Calculated properties

Formula  Symmetry  Case  Theory  Remark  Result
tiemannite (mercury selenide)  -  substitutional chromium on the mercury site, on 1 of 16 sublattice sites  r2SCAN+rVV10  -  net spin moment of the cell 3.926 μB; largest spin moment on one atom 3.528 μB
monoclinic HfS2Se2Zr  P2/m, No. 10  substitutional bismuth on the selenium site (next to 3 Zr), on 1 of 8 sublattice sites  PBEsol  doubtful  net spin moment of the cell 0.095 μB; largest spin moment on one atom 0.052 μB
2H-molybdenum ditelluride  P6_3/mmc, No. 194  substitutional germanium on the molybdenum site, on 1 of 8 sublattice sites  LDA  doubtful: the moment doesn't fit the electron count, so bands are partly filled on this k-mesh  net spin moment of the cell 1 μB; largest spin moment on one atom 0.260 μB
rock-salt CdS  Fm-3m  W substituting for Cd, 1 in 16  LDA  doubtful: the moment doesn't fit the electron count, so bands are partly filled on this k-mesh  net spin moment of the cell 2.945 μB; largest spin moment on one atom 1.772 μB
LuAlNb2O8  P1  neutral Nb vacancy (5-fold site), 36-atom cell  r2SCAN  -  net spin moment of the cell 5 μB; largest spin moment on one atom 1.308 μB
Cd2SnO4  Pbam  Ag substituting for Cd, 1 in 8  PBEsol  -  net spin moment of the cell 0.988 μB; largest spin moment on one atom 0.377 μB
tetragonal F6InKRb2  I4/m, No. 87  substitutional lead on the indium site, on 1 of 4 sublattice sites  TASK  -  net spin moment of the cell 1.005 μB; largest spin moment on one atom 0.371 μB
orthorhombic Ge3N8SiSn2  Imm2, No. 44  neutral tin-site vacancy, supercell size: 28 atoms  r2SCAN  -  net spin moment of the cell 4 μB